Calculations on NaIrTl2H6 [P-3m1] with r²SCAN yield a ΔEf of -0.13 eV/atom.
With r²SCAN, we obtain for U2Co2Sn [P4/mbm] a ΔEf of -0.14 eV/atom.
Calculations on La2Y3Au4 [P21/c] with r²SCAN yield a ΔEf of -0.82 eV/atom.
Calculations on Pt5ZnBi [P4/mmm] with r²SCAN yield a ΔEf of -0.24 eV/atom.
Calculations on Ta2Co2Pd [P4/mbm] with r²SCAN yield a ΔEf of -0.21 eV/atom.
Calculations on Ca4Zn2Ga [R-3m] with r²SCAN yield a ΔEf of -0.24 eV/atom.
With r²SCAN, we obtain for Y3IrAu2In3 [P-62m] a ΔEf of -0.86 eV/atom.
With r²SCAN, we obtain for CaSc2S4 [Cmcm] a ΔEf of -2.27 eV/atom.
Calculations on TmP5O14 [C2/c] with r²SCAN yield a ΔEf of -2.55 eV/atom.
Calculations on Ag3VS4 [Pmn21] with r²SCAN yield a ΔEf of -0.50 eV/atom.
With r²SCAN, we obtain for Ti3Fe8Sn [R3m] a ΔEf of -0.17 eV/atom.
Calculations on Na4Np3PuTe8 [R-3m] with r2SCAN+rVV10 yield a ΔEf of -1.35 eV/atom.